Calculated properties

| Formula | Space group | Case | Method | Remark | Result |
|---|---|---|---|---|---|
| MnIrSi2 | C2/m | - | DFT-r2SCAN | - | unit-cell edge length a 5.720 Å; b 5.721 Å; lattice parameter c 2.896 Å; volumetric mass density 10.63 g/cm3; average nearest-neighbour interatomic distance 2.486 Å; mean Ir–neighbor distance (8 nearest neighbors) 2.487 Å |
| Nb2AlC MAX phase | P63/mmc | Sn substituting for Al, 1 in 8 | DFT-r2SCAN | - | density of states within about 0.4 eV of the Fermi energy 0.351 states/eV per atom |
| orthorhombic calcium rhodium indium antimonide Ca₂Rh₄InSb₃ | No. 21 | Pb-on-Sb substitution (Pb_Sb) (4-fold site), 1 in 9 | DFT-PBEsol | - | substitutional energy 0.98 eV |
| tetragonal La-Sc-Al compound LaScAl₂ (110) | No. 123 | 12.5 Å film | r2SCAN+SOC | - | E_surf 1.10 J m⁻² |
| tetragonal scandium indium oxide Sc₄In₂O (001) | No. 139 | 22.6 Å film | DFT-HSE06 | - | computed energy gap 0.00 eV |
| K4ZnSb2 | R-3m | (11-20) surface, 11.9 Å film | HSE12 | - | EA 2.07 eV |
| monoclinic Ru-Pt-Ni compound Ru₃Pt₂Ni | No. 8 | - | SevenNet-l3i5 (machine-learned potential) | - | E_f 0.05 eV per atom |
| monoclinic aluminum telluride Al₂Te₃ (010) | No. 9 | 6.3 Å film | MGGAC | - | EA 4.11 eV |
| rhombohedral Hf-Ir-Al compound Hf₂IrAl₃ | No. 166 | neutral Hf on the Ir site (Hf_Ir), 24-atom cell | SCAN | - | density of states within about 0.4 eV of the Fermi energy 0.696 states/eV per atom |
| trigonal cesium bismuth fluoride Cs₂BiF₆ | No. 164 | neutral F vacancy (V_F), 27-atom cell, from the pure elements | MS0 | doubtful: it includes the strain energy of another functional's geometry | defect formation enthalpy ΔHf 1.49 eV |
| BaYF5 | C2/c | Eu substituting for Y, 1 in 4 | DFT-HSE06 | doubtful: it includes the strain energy of another functional's geometry | substitutional energy 1.76 eV |
| orthorhombic zirconium titanium nitride ZrTi₃N₄ | No. 65 | O-on-N substitution (O_N) (next to 5 Ti and 1 Zr), 6.25% O | DFT-PBEsol | - | density of states within about 0.4 eV of the Fermi energy 0.404 states/eV per atom |